DFT results

Formula & Space group & Theory & Result \\
\hline
cadmium dolomite (MgCd(CO3)2) & - & DFT (r2SCAN) & elastic constant C15 -5.3 GPa \\
ScInSn & Cmcm & DFT (r2SCAN) & elastic constant C11 124 GPa; elastic constant C12 34.9 GPa; elastic constant C13 64.0 GPa; elastic constant C22 112 GPa; elastic constant C23 28.2 GPa; elastic constant C33 132 GPa \\
As1 C2 S3 Y6 & C2/m, no. 12 & DFT (r2SCAN) & elastic constant C44 92.0 GPa; elastic constant C55 67.2 GPa; elastic constant C66 61.9 GPa; elastic constant C15 12.1 GPa; elastic constant C25 -5.2 GPa; elastic constant C35 -2.1 GPa \\
Na4Cr2O8·3H2O & Fdd2, no. 43 & DFT (r2SCAN) & elastic constant C44 26.5 GPa; elastic constant C55 17.2 GPa; elastic constant C66 18.7 GPa \\
SrMg2Au4Zn & R-3m & DFT (r2SCAN) & elastic constant C11 117 GPa; elastic constant C12 52.6 GPa; elastic constant C13 51.6 GPa; elastic constant C33 76.1 GPa; elastic constant C44 21.0 GPa; elastic constant C14 -11.7 GPa \\
silver indium tin sulfide Ag2InSnS4 & Pmn21, no. 31 & r2SCAN+rVV10 & elastic constant C44 8.8 GPa; elastic constant C55 11.3 GPa; elastic constant C66 10.5 GPa \\
lanthanum bismuth oxide LaBiO4 & P21/c, no. 14 & DFT (r2SCAN) & elastic constant C11 185 GPa; elastic constant C12 84.6 GPa; elastic constant C13 73.8 GPa; elastic constant C22 224 GPa; elastic constant C23 95.4 GPa; elastic constant C33 226 GPa \\
barium gold silicide Ba2AuSi3 & Fmmm, no. 69 & DFT (r2SCAN) & elastic constant C44 35.0 GPa; elastic constant C55 55.5 GPa; elastic constant C66 34.7 GPa \\
calcium manganese nitride Ca8Mn3N8 & C2/m, no. 12 & DFT (r2SCAN) & elastic constant C11 114 GPa; elastic constant C12 45.0 GPa; elastic constant C13 49.2 GPa; elastic constant C22 175 GPa; elastic constant C23 54.2 GPa; elastic constant C33 139 GPa \\
strontium platinum germanide Sr2PtGe3 & Pmm2, no. 25 & DFT (r2SCAN) & elastic constant C11 113 GPa; elastic constant C12 24.6 GPa; elastic constant C13 73.3 GPa; elastic constant C22 90.0 GPa; elastic constant C23 17.9 GPa; elastic constant C33 144 GPa \\
Cu-Au-In compound CuAuIn & Imma, no. 74 & DFT (r2SCAN) & elastic constant C44 36.3 GPa; elastic constant C55 45.9 GPa; elastic constant C66 24.2 GPa \\
As2 O1 Sr3 & Pbam, no. 55 & r2SCAN+rVV10 & elastic constant C44 38.7 GPa; elastic constant C55 38.3 GPa; elastic constant C66 27.7 GPa \\